Calculated properties

We ran r²SCAN molecular dynamics on one impact of a neutral 25 eV Kr atom on clean Si(100)-p(2×2) with buckled dimers (incident along the normal, aimed at a point 0.1 Å from the highest Si atom, on a line that passes 0.10 Å from Si at the top and 1.82 Å from Si 1.4 Å below the top, slab at 0 K, depths below the host's highest atom, negative above it) (remark: one trajectory, not a mean) and found that its kinetic energy (KE) of the bombarding particle after 1.3 fs is 24.99 eV, its kinetic energy (KE) of the bombarding particle after 9.9 fs is 24.83 eV, its kinetic energy (KE) of the bombarding particle after 18.5 fs is 23.99 eV, its kinetic energy (KE) of the bombarding particle after 27.4 fs is 21.58 eV, its kinetic energy (KE) of the bombarding particle after 37.3 fs is 13.31 eV and its kinetic energy (KE) of the bombarding particle after 51.5 fs is 6.07 eV.
When Mg on Si's site next to Mg on Si's site in 4H-SiC (space group P63mc) (in its lowest form at each charge) is calculated with r2SCAN meta-GGA (remark: the spin is unsure; not checked against measurements), the relaxation volume for q = +1, EF at the VBM is 14.9 Å3, the relaxation volume at charge +1, Fermi level at the bottom of the conduction band is 15.2 Å3, the gradient of formation energy against tensile biaxial strain, (001) plane, charge +1, p-type limit (EF at VBM) is -404 meV/%, the lowest slope of formation energy vs. tensile strain among defect orientations, uniaxial stress along [100], charge +1, Fermi level at the valence band maximum is -164 meV/% and the strain coefficient of the formation energy (tension positive) for uniaxial loading along [100] with free lateral relaxation, most positive over orientations, charge +1, Fermi level at EV is -156 meV/%.
We ran r2SCAN meta-GGA on an O atom (bonded to 2 In and 1 Ga; 3.32 Å from the defect) at an O vacancy (charge 0; the missing O was bonded to 3 In and 1 Zn; nearest metals In at 2.0 Å, In at 2.1 Å, Zn at 2.5 Å, In at 2.7 Å and Zn at 2.9 Å) in amorphous In-Ga-Zn-O (In:Ga:Zn = 3:1:1) (remark: such values missed their lab check; a learned potential made the glass; it may ionize in a larger cell) and found that its ¹⁷O quadrupolar coupling constant C_Q is 5.40 MHz and its η (EFG) is 0.37.
We ran transition-state theory on RPBE with r²SCAN+rVV10's prefactor on a single Co adatom on the Cu_0.75Ga_0.25 top layer of Cu(100) (remark: not checked against measurements; the added element's arrangement is assumed) and found that its per-path rate constant for hopping in the lowest-barrier direction at 25 °C is 110 s⁻¹, its per-path rate constant for hopping in the lowest-barrier direction at 100 °C is 15000 s⁻¹, its per-path rate constant for hopping in the lowest-barrier direction at 250 °C is 3.8e+06 s⁻¹ and its per-path rate constant for hopping in the lowest-barrier direction at 400 °C is 8.3e+07 s⁻¹.
We ran LAK ΔSCF on r²SCAN geometries on a Ga atom (with a share of the trapped electrons; neighbours O at 1.90, 1.90 and 1.91 Å; nearest metal Ga at 2.39 Å; 2.25 Å from the defect) at an O vacancy holding one H (charge -1; as H on metal; the missing O was bonded to 3 Ga; nearest metals Ga at 1.9 Å, Ga at 2.2 Å, Ga at 2.5 Å, Ga at 2.5 Å and Ga at 2.9 Å) in In-Ga-O in the amorphous phase (In:Ga at. ratio 1:2) (remark: not checked against measurements; a learned potential made the glass; metals trap two of the electrons, and in HSE06 such forms are almost never as stable as charge +1; includes a lasting rearrangement of the glass; without the cell's charged background, about 0.2 eV higher per unit of positive charge) and found that its Ga 2p core-level binding energy shift relative to the Ga average in the defect-free film is -0.66 eV.
When HF2⁻-mediated Si–N bond breaking in the Si(NHSiH3)2(OH)-NHSiH3 cluster model of silicon nitride in water (3 further explicit waters, etchant at 1 mol/L, associative path) is calculated with PBE0-D3(BJ)/SMD//B3LYP-D4 (remark: this method missed its lab check), the G_rel of intermediate 2 (adduct, 25 °C, reference: reactants at infinite separation) is 9.1 kJ mol⁻¹ and the Gibbs energy ΔG at 25 °C of the third intermediate (an adduct) referenced to infinitely separated reactants is 6.4 kJ mol⁻¹.
When an extra silver atom in fluorosilicate glass (SiOF) with F content of 7% (charge +1, mean over cells) is calculated with r2SCAN meta-GGA (remark: not checked against measurements; the glass is a bond-switching model), the effective migration barrier over 10 Å, measured from the lowest site is 0.52 eV.
We ran LAK on r²SCAN geometries on an In atom (with a share of the trapped electrons; neighbours O at 2.08, 2.10 and 2.23 Å; nearest metal Zn at 2.66 Å; 1.57 Å from the defect) at an O vacancy with one H 3.5 Å away (charge -1; as H on metal; the missing O was bonded to 1 In and 3 Zn; the metals nearest to the vacant site are In at 1.6 Å, In at 1.8 Å, Zn at 2.0 Å, Zn at 3.6 Å and In at 3.9 Å) in amorphous InGaZnO4 (cooled at 270 K/ps) (remark: such values missed their lab check, which had only other elements; a learned potential made the glass; metals trap two of the electrons, and in HSE06 such forms are almost never as stable as charge +1; includes a lasting rearrangement of the glass) and found that its ¹¹⁵In nuclear quadrupole coupling constant (C_Q) is 334 MHz and its η (EFG) is 0.88.
When the TiSi(210) slab with one Ru atom substituted at the Si site 5.0 Å below its Si/Ti-terminated surface (axes b < c < a) is calculated with rev-vdW-DF2 (remark: this method missed its lab check on pure metals), the Ru-for-Si substitution energy vs. solid ruthenium and silicon is 1.52 eV.
When the vapor-phase conversion of Ti(CH3)Cl3 to Ti(N(CH3)2)Cl3 by ligand exchange with SiH3N(CH3)2 (byproduct SiH3CH3) is calculated with r²SCAN-D4//ωB97X-D3(BJ) (remark: not checked against measurements), the enthalpic barrier at 298 K from infinitely separated reactants along the singlet reaction path is 51.4 kJ mol⁻¹.
When a Sn atom (in C6H18N3Sn; bonded to 3 N, and to O of the surface) of the adsorbed product of the step O-H* + Sn(NMe2)4 → O-Sn(NMe2)3* + HNMe2 on hydroxylated bixbyite In2O3(111), with 3.4 bridging OH per nm² (coverage 0.56 per nm²) is calculated with PBEsol ΔSCF on r²SCAN+rVV10 geometries (remark: not checked against measurements; the product may have lower forms), the Sn 3d5/2 core-level shift vs. Sn bonded to 4 N in gas-phase tetrakis(dimethylamido)tin is -0.47 eV.
We ran PBEsol on rescaled r²SCAN geometries on a free-standing 1.39 nm thick (0001) film of Ti (space group P63/mmc) (6 atomic layers) (remark: this method missed its lab check on elements' work functions) and found that its WF is 4.52 eV.
We ran PBEsol on rescaled r²SCAN geometries on cleavage through a sheet of Cr on Ru sites in the (0001) plane of Ru (space group P63/mmc) (3.95 Cr per nm² or 1 per 4 primitive cells of the plane, neutral cell, cut between atomic planes 2.13 Å apart) (remark: not checked against measurements; may be of another magnetic state) and found that its change in unrelaxed cleavage energy per Cr atom with respect to the pristine crystal is 0.14 eV, its maximum traction under rigid separation (estimated at the r2SCAN peak-traction opening) is 42.1 GPa and its relative change in maximum cleavage stress with respect to the pristine crystal, estimated at the separation where the r²SCAN traction peaks is 0.0 %.
When Y/Pt(111) (single adatom) is calculated with transition-state theory on r²SCAN+rVV10 (remark: this method missed its lab check on barriers; the program warned about an electronic state; only a scale, as the barrier is under 3 kT), the per-path rate constant for hopping in the lowest-barrier direction at 400 °C is 1.6e+11 s⁻¹.
We ran r2SCAN meta-GGA on Si on C's site near the interface of Al2O3 on 4H-SiC(0001) (3.2 Å into the 4H-SiC from interface 2, the C face, (000-1), of 4H-SiC against Al2O3, at a site bonded to 4 Si) (remark: one site in one model; the same calculation in HSE06 missed its lab check) and found that its effective electron correlation energy, U_eff, of the defect in charge state +1 is 0.37 eV, its effective electron correlation energy, U_eff, of the defect in charge state 0 is 2.20 eV and its effective electron correlation energy, U_eff, of the defect in charge state -1 is -0.79 eV.
We ran a mean-field microkinetic model on r²SCAN+rVV10//rev-vdW-DF2 (worse than guessing on published processes) on thermal ALD of ZrSi2 on Si-terminated ZrSi2(021) (axes c < a < b) from Zr(CH3)2Cp2, then SiH4, then H2 (doses: 10 Pa for 2 s then 100 Pa for 10 s then 100 Pa for 10 s, with 5 s purges) (remark: this model missed its lab check; the model has no sink for the precursor's carbon, so any that stays limits growth; no growth of ZrSi2, with solid SiC favoured; that may be false, as this functional puts deposition too far uphill; not yet steady) and found that its net areal density of Si atoms added per cycle at 100 °C is 0.00 atoms/nm² and its net areal density of Zr atoms added per cycle at 100 °C is 0.00 atoms/nm².
When a parallel-plate capacitor of wurtzite-type Al0.67Sc0.33N(0001) with both Pt(111) plates grounded (8 cation planes thick, ordered alloy with zigzag chains of the rarer cation, fcc Pt strained to fit the film, abrupt single-domain model, polarized from bottom to top, with one added H atom in the layer of cation plane 7 from the bottom, one per 55 Å², neutral cell) is calculated with LDA on r²SCAN+rVV10 geometries (remark: not checked against measurements), the raw formation energy of an added H atom with respect to H2 at 0 K is -0.03 eV.
We ran r²SCAN+rVV10//rev-vdW-DF2 on an adlayer of CH2CHCH2 on the Al-terminated (10-11) surface of Ni2Al3 (1.21 nm² cell) (remark: not checked against measurements; a forced packing, past saturation) and found that its E_form per adsorbate (mean, 8.3 nm⁻², reference states CH4(g), H2(g)) is 3.65 eV.
We ran HSE06 ΔSCF on an O atom (bonded to 3 In at 2.04 to 2.30 Å; 3.7 Å from the defect's centre; 4.1 Å into the amorphous In2O3 from the interface) at an O vacancy with 2 N in place of 2 O beside it (charge +3; spin moment 1 μB; 1.0 Å into the amorphous In2O3 from the interface) in a stack of a-HfO2/a-In2O3 stack (remark: atoms' shifts narrowly missed their lab check; one small model of the interface; the mean of any spin-split line; includes a wider rearrangement of the stack; an unsure alignment; atoms move off their sites; the defect has rebonded away from its first site) and found that its O 1s chemical shift relative to the same atom in the absence of the defect is 0.33 eV.
We ran HSE06 on r²SCAN+rVV10 geometries on an O vacancy at the 180° domain wall on (010) in polar orthorhombic (Pca2₁) HfO2 (with the tetragonal pattern kept and the polar layers in register, charge +1, defect at (0.25, 0.25, 0.25) of the non-polar parent's cell, 4-fold O site, one defect per 53 Å² of wall) (remark: not checked against measurements; uncorrected for its images' field, which can attract the wall) and found that its defect binding energy at the domain wall, where positive values favour binding is 0.470 eV and its absolute domain-to-domain energy difference of the defect is 0.003 eV.
We ran CCSD(T)//ωB97X-D3(BJ) on the gas-phase ion-pair formation e⁻ + Nb(NtBu)(OH) → Nb(NtBu)⁺ + OH⁻ + e⁻ (remark: not checked against measurements; a ground state's spin is unsure) and found that its thermochemical onset at 0 K is 9.58 eV.
When Cu diffusion by exchange with a vacancy in AlOs (space group Pm-3m) (on Os's site, paired with a vacancy of Os, rich limits set by the pure elements or spontaneous vacancies, ignoring other compounds) is calculated with optB86b-vdW on r²SCAN geometries (remark: the same calculation in r2SCAN missed its lab check; an upper bound; diffusion in real samples may be far faster), the diffusion activation energy at the equilibrium vacancy concentration under Os-rich conditions is 4.08 eV and the diffusion activation energy at the equilibrium vacancy concentration under Al-rich conditions is 3.34 eV.
When Zr(CH3CH(CH2)CH3)Cl3 adsorbed on Al-terminated D023-ZrAl3(110) is calculated with rev-vdW-DF2, the Bader net charge Q_ads is -1.56 e, the change in work function due to adsorption of one adsorbate per 1.47 nm² is -0.08 eV and the largest harmonic frequency of the adsorbed species is 2997 cm-1.
When Ce on Hf's site in HfSiO4 (space group I41/amd) is calculated with HSE06 hybrid DFT (remark: not checked against measurements), the ZPL position for hole capture by a center of charge -1 is 3.89 eV, the lattice relaxation energy for hole capture by the -1 charge state is 0.99 eV, the average vibrational quantum for hole capture by a center of charge -1 is 89 meV, the lower-bound Huang-Rhys factor for capture of a hole by the defect with charge -1 is 11.2, the crossing-point barrier for nonradiative multiphonon hole capture by the center in charge state -1 is 2.11 eV and the emission peak energy for radiative hole capture in charge state -1 is 2.89 eV.